Simulation summary

At the DFT-HSE06 level, Cr substituting for Mo (site 4 of 5) in W3Mo5 (Pmm2) (10% Cr) shows an electronic density of states near the Fermi level (within about 0.4 eV) of 0.370 states/eV per atom.
According to MS-PBEl, a neutral zinc monovacancy (VZn) in Cu-Zn compound Cu7Zn (No. 225) (supercell of 32 atoms) has an electronic density of states near the Fermi level (within about 0.4 eV) of 0.306 states/eV per atom.
At the DFT-HSE06 level, the hafnium zirconium titanium arsenide HfZr3Ti4As4 (No. 38) shows an electronic density of states near the Fermi level (within about 0.4 eV) of 0.424 states/eV per atom and an energy of mixing ΔE_mix (reference states: ZrTiAs and HfTiAs, both in space group I4/mmm) of 0.144 meV/atom.
According to WC, epsilon-W2C has an electronic density of states near the Fermi level (within about 0.4 eV) of 0.556 states/eV per atom.
According to HISS, O substituting for N (next to 1 Al) in In3AlN3P (P3m1) (1 in 12) has an electronic density of states near the Fermi level (within about 0.4 eV) of 0.048 states/eV per atom.
According to DFT-PBEsol, the magnesium yttrium copper germanide Mg2YCu2Ge2 (No. 166) has an electronic density of states near the Fermi level (within about 0.4 eV) of 0.205 states/eV per atom.
According to DFT-PBEsol, a neutral hydrogen interstitial (H(i)) in W-Co-Ni compound WCo3Ni4 (No. 139) (supercell of 32 atoms) has an electronic density of states near the Fermi level (within about 0.4 eV) of 1.087 states/eV per atom, a DOS spin polarization near EF of -34.10 %, a total spin moment per cell of 17.24 Bohr magnetons and a maximum site-projected spin moment of 1.725 Bohr magnetons.
According to HSEsol, a neutral Ag-on-Ga antisite in BaMg2AgGa (I4mm) (25-atom cell) has an electronic density of states near the Fermi level (within about 0.4 eV) of 0.553 states/eV per atom.
According to DFT-PBEsol, a neutral palladium monovacancy (VPd) in La-Pd-Au-Ag compound LaPdAuAg (No. 160) (supercell of 32 atoms) has an electronic density of states near the Fermi level (within about 0.4 eV) of 0.441 states/eV per atom.
At the r²SCAN+D3(BJ) level, the tantalum molybdenum sulfide TaMoS4 (No. 187) shows an electronic density of states near the Fermi level (within about 0.4 eV) of 0.335 states/eV per atom.
According to DFT-r2SCAN, Zr substituting for Ti in Ti2V2GaS8 (Imm2) (1 in 4) has an electronic density of states near the Fermi level (within about 0.4 eV) of 0.250 states/eV per atom, a DOS spin polarization near EF of 39.38 %, a total spin moment per cell of 9.314 Bohr magnetons and a maximum site-projected spin moment of 1.795 Bohr magnetons.
At the r²SCAN+SOC level, a neutral nitrogen monovacancy (VN) in titanium indium nitride Ti3InN2 (No. 194) (supercell of 48 atoms) shows an electronic density of states near the Fermi level (within about 0.4 eV) of 0.513 states/eV per atom.